Computed values

* initial complex of MoHCl4 with BH3 on the gas-phase ligand-exchange pathway to MoH2Cl3 + BH2Cl, doublet: ωB97X-V r(Mo–B) for the extra bond linking the two reactants 2.43 Å, Mo-B MBO (additional reactant–reactant bond) 0.45, r(H–B) for the extra bond linking the two reactants 1.35 Å, H-B MBO (additional reactant–reactant bond) 0.39, net Hirshfeld charge on the first reactant moiety 0.19 e, sum of atomic spin populations over the first reactant 0.99
* Hf0.75Zr0.25O2:Ca (Pca2₁, 3.12% cation-site substitution, 1.56% of O sites vacant for charge balance), stress-free, one quasi-random Hf23Zr8CaO63 cell: GGA-PBEsol (remark: not checked against measurements) mean electronic dielectric constant 5.16
* reaction Ti(C2H5)CpCl2* → TiCpCl2* + C2H5* on Al-terminated γ-TiAl(110): rev-vdW-DF2 (remark: this method missed its lab check; the program warned about an electronic state) activation energy (E_a) relative to the adsorbed reactant state 0.72 eV
* tetragonal HfSiO4 (I4_1/amd, tetragonal), Ti dopant on a Hf site paired with a P dopant on a Si site, charge -3, C1 symmetry, atom: the defect's P, with 3 O and 1 Si as neighbours: r²SCAN Einstein frequency along the stiffest axis (all other atoms fixed) 657 1/cm, Einstein wavenumber along the intermediate principal axis (all other atoms fixed) 646 1/cm, ν̃_E (softest axis, all other atoms fixed) 555 1/cm
* amorphous In-Zn-O with In:Zn = 5:1, O atom (bonded to 2 In and 2 Zn; 2.72 Å from the defect) at an O vacancy holding one H (charge +1; as H on metal; the missing O was bonded to 2 In and 2 Zn; nearest metals Zn at 1.9 Å, In at 2.2 Å, In at 2.3 Å, Zn at 2.7 Å and In at 3.8 Å): r²SCAN (remark: not checked against measurements; a learned potential made the glass; without the cell's charged background, about 0.2 eV higher per unit of positive charge; with the core hole its sign may differ) initial-state O 1s core-level shift (CLS) from the mean O binding energy in the defect-free film 0.40 eV, ΔE_B(O 1s, initial state) with respect to the same site in the defect-free cell 0.42 eV
* gas-phase dissociative ionization e⁻ + Co(C2Me2)(CO)2(NO) → Co(CO)2(NO)⁺ + MeC≡CMe + 2 e⁻, C2Me2: 2-butyne: PBE0-D3(BJ)//ωB97X-D3(BJ) (remark: not checked against measurements) thermochemical threshold at 0 K 8.51 eV
* monoclinic HfO2(-111) hydroxylated to 2.3 bridged and 2.3 terminal OH groups/nm², C atom (in C9H23HfN3; bonded to 3 H and C; one of 3 alike) of the adsorbed product of the step O-Hf(NEtMe)3* + O → O-Hf(NEtMe)2(NMeCHMe)* + OH (earlier: Hf(NEtMe)4 binds at O-H and loses NEtMe as HNEtMe), coverage 0.76 per nm²: r²SCAN+rVV10 (remark: the product may have lower forms) C-H bond distance 1.09 Å, d(C–C) 1.52 Å, z coordinate relative to the highest non-hydrogen atom of the slab without adsorbate 1.7 Å
* beta-Si3N4 (0001) (clean surface), surface N atom (bonded to 2 Si, and to C of the adsorbate; 0.3 Å below the adsorbate-free surface's top heavy atom) beside reacted CHF3 (split into CHF (on N) and 2 × F (on Si)), coverage 0.67 per nm²: r²SCAN ΔSCF on r²SCAN+rVV10 geometries (remark: its lab check passed, but had no case like this; the surface is metastable, as it has a lower form; other products may be lower) initial-state N 1s chemical shift referenced to the substrate signal 2.50 eV
* mono-Cl-terminated Si(100)-(2×1) (one Cl bonded to each dimer atom), etch step (*O)2(*SiCl)SiCl + Cl(g) → (*O)(*SiCl)SiCl2 + *O• (Cl• breaking the Si-O back bond, from the Si side; O inserted in two of its back bonds), 1.18 nm² cell: rev-vdW-DF2//r²SCAN+rVV10 (remark: r2SCAN+rVV10 missed its lab check on barriers; a lower path may exist; any barrier to the etchant's arrival is left out; its electronic state is in doubt; other bonds change too; semilocal DFT tends to lower or remove radicals' barriers; the saddle covers only a later part of the step; without the halogen atom's spin-orbit coupling) E_TS − E_separated reactants -0.98 eV
* V_O near the SiO2/4H-SiC interface, polar (0001) and (000-1) faces, 5.0 Å into the amorphous SiO2 from interface 1, the Si face, (0001), of 4H-SiC against SiO2: HSE06 (remark: one site in one model; shallow levels aren't counted) stable net charge throughout the forbidden gap of the 4H polytype of SiC 0.00 e
* adsorbate-free Pt(111) surface, ordered monolayer of the amine C10H6F17N (R-NH2 → RNH2*, R = 1H,1H,2H,2H-perfluorodecyl), 2.5 molecules per nm², 1 per cell: optB88-vdW on rev-vdW-DF2 geometries (remark: this kind of calculation missed its lab check; such changes were mostly too negative; noisy by about 0.05 eV) ΔWF upon coating -1.41 eV
* orthorhombic IrSi (Pnma, orthorhombic), Cl trapped at a vacancy of Ir, Cl next to 4 Si and 1 Ir, including the vacancy's formation, Cl taken from Cl2 gas, removed Ir referred to the pure element: RPBE on rescaled r²SCAN geometries (remark: not checked against measurements) heat of solution without zero-point correction 3.40 eV, energy of solution corrected for zero-point vibrations using r2SCAN frequencies 3.44 eV
* Si-H bond cleavage of cluster SiH2(GeH3)-H (SiGe model) by F⁻(aq) with NH4⁺(aq), 3 further explicit waters, etchant at 1 mol/L, its parts already together, associative path: DLPNO-CCSD(T)/CBS//B3LYP-D4 plus ωB97M-V/SMD solvation (remark: this method missed its lab check; the change with temperature is unreliable) log₁₀(k_TST/s⁻¹) per bond (80 °C, [preassociated etchant] = 1 M) -3.7
* amorphous Ga-Zn-O with Ga:Zn = 1:2, Ga atom (bonded to 4 O; to 5 O without the defect; 2.30 Å from the defect) at an O vacancy (charge +2; the missing O was bonded to 1 Ga and 3 Zn; nearest metals Zn at 2.1 Å, Ga at 2.3 Å, Zn at 2.5 Å, Zn at 2.7 Å and Zn at 2.9 Å): r²SCAN (remark: not checked against measurements; a learned potential made the glass; includes a lasting rearrangement of the glass; without the cell's charged background, about 0.2 eV higher per unit of positive charge; with the core hole its sign may differ) initial-state Ga 1s core-level shift (CLS) from the mean Ga binding energy in the defect-free film 0.78 eV, ΔE_B(Ga 1s, initial state) with respect to the same site in the defect-free cell 0.58 eV
* tetragonal Pt2Si (I4/mmm, tetragonal), free-standing 1.09 nm diameter [100] nanowire, 24 atoms per repeat, as Pt16Si8, 300 K, current along the wire: PBEsol on rescaled r²SCAN geometries (remark: not checked against measurements) ballistic Landauer conductance 8.32 G₀, conductance per unit cross-section in the ballistic limit 0.690 ×10¹⁵ S/m², conductance per unit cross section relative to bulk in the ballistic limit 1.38, σ/σ_bulk (same constant τ) 0.682
* (2×1) phase of Cl-covered Ge(001), reaction SiH4(g) + Cl* → SiH3* + HCl(g) (exchange with a surface group; the two bonds swap partners) at a surface Sn atom next to Ge, 2.56 nm² cell: r²SCAN+rVV10 ZPE(TS) − ZPE(adsorbed state) -0.09 eV, zero-point correction to E_TS, with the separated reactants as the zero of energy -0.04 eV, ZPE contribution to the adsorption energy of the precursor state before reaction 0.05 eV, ZPE correction to the reaction energy, separated reactants → separated products -0.01 eV
* SiH2Cl2 adsorbed on Si-terminated Mo3Si(110) precovered with 8.9 Si per nm², 1.35 nm² cell: rev-vdW-DF2 (remark: this method missed its lab check on clean surfaces; an adsorbed state may be short-lived; it binds differently on the clean surface) adsorption energy relative to that on the clean surface (positive = destabilized) 1.12 eV
* amorphous Ga-Zn-O with Ga:Zn = 1:5, O atom (bonded to 1 Ga and 2 Zn; 3.26 Å from the defect) at interstitial H (charge -1; as H on metal; nearest metals Zn at 1.6 Å, Zn at 1.7 Å, Zn at 2.5 Å, Zn at 3.0 Å and Ga at 3.0 Å): r²SCAN (remark: such values missed their lab check; a learned potential made the glass; usually not the lowest form at this charge; includes a lasting rearrangement of the glass) ¹⁷O quadrupole coupling C_Q (eQV_zz/h) 4.38 MHz, asymmetry parameter of the nuclear quadrupole interaction 0.23
* rhombohedral LaAlO3 (R-3c), Cr migration by the interstitial mechanism, path: the lowest for long-range travel, charge +2: GGA-PBEsol (remark: rough, as the host's stress is far from linear; a rival form or path lies close; the supercell may bias an open shell's anisotropy; not checked against measurements) ∂E_m/∂ε_biax in the (001) plane, tensile strain positive -252 meV/%, min. dE_m/dε over orientations (uniaxial stress ∥ [100], tensile ε > 0) -375 meV/%, maximum strain derivative of the migration barrier over orientations, uniaxial stress along [100] (tensile strain positive) 139 meV/%
* bare Ru(0001) slab, surface Ru atom (bonded to H and 9 Ru, and to C and B of the adsorbate; 0.1 Å above the adsorbate-free surface's top heavy atom; one of 3 alike) beside intact adsorbed BMe3, coverage 0.99 per nm²: r²SCAN ΔSCF on r²SCAN+rVV10 geometries (remark: its lab check passed, but had no case like this) Ru 3d5/2 binding energy (referenced to the Fermi level, calibrated to one measured line) 279.79 eV, Ru 3d5/2 CLS relative to the substrate component -0.20 eV, initial-state Ru 3d5/2 chemical shift referenced to the substrate signal -0.17 eV, final-state contribution to the Ru 3d5/2 core-level shift relative to the substrate peak -0.03 eV
* 4H-SiC, B dopant on a Si site paired with an Al dopant on a Si site, 4H polytype, charge -1, spin 1/2, on the hexagonal site of Si and the quasi-cubic site of Si, about Cs symmetry, nucleus: Si with 4 C at 1.86 to 1.89 Å, 1.86 Å from the atom with the most spin: DD-PBE0 on HSE06 geometries Voronoi spin population of the atom 0.008 electrons
* amorphous In-Ga-Zn-O (In:Ga:Zn = 5:1:6), Zn atom (bonded to 4 O at 1.94 to 2.07 Å), defect-free, quenched sample 7: r²SCAN with semicore states (remark: such values missed their lab check; a learned potential made the glass) ⁶⁷Zn NQCC (C_Q) 28.1 MHz
* breaking of the Ge–F bond in Ge(OH)3-F by HF plus H3O⁺ in water, 3 further explicit waters, etchant at 1 mol/L, its parts already together, associative path: ωB97M-V/SMD//B3LYP-D4 (remark: this method missed its lab check) activation free energy at 25 °C (largest rise from the reactants or any earlier minimum, on or off the pathway) 35.7 kJ mol⁻¹, log₁₀(k_TST/s⁻¹) per bond (25 °C, [preassociated etchant] = 1 M) 6.5
* oxygen vacancy near the HfO2/GaAs(110) interface, 0.0 Å into the GaAs from interface 1, the upper (110) face of GaAs against HfO2, at a site bonded to 1 Ga + 1 Hf: HSE06 (remark: one site in one model; a metastable level; this method missed its lab check) thermodynamic transition level ε(0/-1) relative to the valence band maximum of amorphous HfO2 4.74 eV, thermodynamic transition level (0/-1), energy below the conduction band minimum of amorphous HfO2 0.82 eV, (-1/-2) charge transition level above the VBM of GaAs 1.23 eV, E_C − E_t (-1/-2, GaAs) 0.02 eV, thermodynamic transition level ε(-1/-2) relative to the valence band maximum of amorphous HfO2 4.72 eV, thermodynamic transition level (-1/-2), energy below the conduction band minimum of amorphous HfO2 0.83 eV